DFT results

Crystal  Symmetry  Case  Method  Remark  Result
CaPdCuGa  R3m  (11-20) surface, 17.1 Å film  r²SCAN+SOC  -  density of states within about 0.2 eV of the Fermi level 0.462 states/eV per atom
(100)-oriented InAgRbCl6 surface  C2, no. 5  d_slab = 6.9 Å  HSE  -  density of states within about 0.2 eV of the Fermi level 0.601 states/eV per atom
(100)-oriented MnTa4 surface  I4/m, no. 87  d_slab = 10.8 Å  HSE  -  density of states within about 0.2 eV of the Fermi level 0.602 states/eV per atom
corundum-type Ti2O3  R-3c  -  TASK  -  density of states within about 0.2 eV of the Fermi level 0.354 states/eV per atom
Hf2IrPd  Cmcm  (010) surface, 9.6 Å film  LDA  -  density of states within about 0.2 eV of the Fermi level 0.965 states/eV per atom
(110)-oriented Nb2TiCN2 surface  I4/mmm, no. 139  d_slab = 4.3 Å  EV93  doubtful  density of states within about 0.2 eV of the Fermi level 0.535 states/eV per atom
In3Cu2RhMg3  -  (10-10) thin film, film thickness ~13 Å, plane indexed on the ordered lattice, Ga replacing the outermost In atoms  GGA-PBEsol  doubtful  density of states within about 0.2 eV of the Fermi level 0.366 states/eV per atom
(100)-oriented NbSr2O4 surface  I4/mmm, no. 139  d_slab = 6.0 Å  r²SCAN  -  density of states within about 0.2 eV of the Fermi level 0.380 states/eV per atom
(100)-oriented PtCoZr4 surface  I422, no. 97  d_slab = 6.5 Å  r²SCAN  -  density of states within about 0.2 eV of the Fermi level 1.156 states/eV per atom
Pt2Pd  I4/mmm  (110) surface, 5.9 Å film  LDA  -  density of states within about 0.2 eV of the Fermi level 2.062 states/eV per atom
(001)-oriented InCaSrN surface  Cmcm, no. 63  d_slab = 9.9 Å  GGA-PBEsol  -  density of states within about 0.2 eV of the Fermi level 0.489 states/eV per atom
(10-10)-oriented AlZn2Y4Mg surface  R-3m, no. 166  d_slab = 5.9 Å  HSEsol  -  density of states within about 0.2 eV of the Fermi level 0.806 states/eV per atom
(110)-oriented PdBaGe surface  P213, no. 198  d_slab = 14.3 Å  HISS  -  density of states within about 0.2 eV of the Fermi level 0.255 states/eV per atom
(11-20)-oriented Fe2Si surface  P-3m1, no. 164  d_slab = 3.9 Å  r²SCAN  -  density of states within about 0.2 eV of the Fermi level 0.741 states/eV per atom; spin polarisation near the Fermi level -37.72 %; largest spin moment on one atom 2.587 μB
(100)-oriented Cu2Co5 surface  Immm, no. 71  d_slab = 3.7 Å  AM05  -  density of states within about 0.2 eV of the Fermi level 1.531 states/eV per atom; spin polarisation near the Fermi level -74.37 %; largest spin moment on one atom 1.904 μB
(001)-oriented Al2NiTi surface  Cmcm, no. 63  d_slab = 6.2 Å  HSE  -  density of states within about 0.2 eV of the Fermi level 0.693 states/eV per atom